Calculated properties

With rVV10, we obtain for SnZrS2Te2 [Cm] an atomic volume of 28.8 Å^3/atom.